reaction MoOF4(g) + 2/9 (CH3)3CNH2(g) → Mo(s) + 7/9 CF2O(g) + 1/9 CO2(g) + 1/9 N2(g) + 22/9 HF(g) / ωB97M(2) with measured sublimation enthalpies (remark: the same calculation in ωB97M-V missed its lab check) / Δ_rH(298 K): 2.00 eV